PET-MAD-S 1.6 (machine-learned potential) gives the trigonal Ga2PAs(11-20) surface in P3m1, #156 (t_film = 5.9 Å) a surface energy of 0.72 J/m². r2SCAN predicts that the Rh2O3(II)-type alumina(010) surface (t_film = 9.6 Å) (remark: doubtful: it includes the strain energy of another functional's geometry) has a surface energy of 2.36 J/m². In experiments on Al2O3 (phase not stated), the mean surface energy is 0.905 J/m² (face). PW91 predicts that a gallium-for-germanium substitution (Ga_Ge) (site 3 of 12) in monoclinic Ge6Si in Cm, #8 (doped with 8.33% gallium) has a calculated gap between filled and empty levels of 0.000 eV. AM05 predicts that the monoclinic barium lanthanum niobium oxide Ba2LaNbO6(010) surface in C2/m, #12 (t_film = 9.2 Å) has an ionization energy of 4.76 eV. LDA gives a sheet of AuBr in P42/ncm (2 layers) an electron affinity of 3.66 eV. PBE predicts that B2 RuZr has a density of states within about 0.2 eV of the Fermi level of 0.304 states/eV per atom. PBEsol predicts that the (11-20) surface of LiNiOS in P3m1 (6.0 Å film) has a calculated band gap of 0.00 eV. PBEsol predicts that a silver-for-iridium substitution (Ag_Ir) in tetragonal Ta-Ir-Co compound TaIrCo2 in P4/mmm, #123 (1 in every 8 substituted) (remark: doubtful: it includes the strain energy of another functional's geometry) has a substitution energy of 1.87 eV.